Simulation summary

crystal	space group	case	method	remark	lattice thermal conductivity at 300 K (free paths limited by boundaries to 20 nm) [W/(m K)]	lattice thermal conductivity at 300 K (free paths limited by boundaries to 100 nm) [W/(m K)]	lattice thermal conductivity at 300 K (free paths limited by boundaries to 1000 nm) [W/(m K)]
4H-carborundum	P63mc	Cu_C center, 4H polytype, quasi-cubic (k) C site, charge +3, Cu relaxed off the site, no free-carrier scattering, 1e20 defects/cm³, averaged over directions	r2SCAN + T-matrix and Boltzmann transport	this method missed its lab check on dopants that give free carriers; the defect's scattering is probably a little low; may not be converged in the phonon mesh	22.8	45.4	73.1